Compound	Space group	Case	Method	Remark	Result
Sn3ZrSe8	P2/m, #10	two-dimensional crystal, layer count 1	SOGGA	doubtful: it includes the strain energy of another functional's geometry	formation energy -0.5 eV per atom
HgCd3SrBa	R3m, #160	-	PET-OMAD-S (machine-learned potential)	-	shear modulus (Hill average) 17.14 GPa; Young's modulus (Hill average) 44.08 GPa; highest zone-centre vibration of the computed cell 131.0 cm⁻¹; energy of mixing from BaSrHg4 and BaSrCd4 in the F-43m structure -9.248 meV/atom; Poisson's ratio (Hill average) 0.286; longitudinal speed of sound in a polycrystal 2.733 km/s
Ga3Co2Sr	Cmcm, #63	neutral point defect V_Sr, 24-atom supercell, elemental reference states	PET-OMat-S (machine-learned potential)	-	formation energy 1.6 eV
V2GaInO8	P2, #3	-	HSE	-	theoretical band gap 3.0 eV
Au8In	C2/m	-	PET-MAD-S 1.6 (machine-learned potential)	-	bulk modulus 111 GPa
Ca2KRbSb2	P4mm, #99	-	r²SCAN	-	lattice constant a 5.369 Å; lattice constant c 8.391 Å
aluminum niobate	P2/c, #13	(0 0 1) facet, slab thickness = 4.9 Å	HSE	-	electron affinity 3.7 eV
Sn2CuAu	R-3, #148	-	GGA-PBEsol	-	formation energy -0.1 eV per atom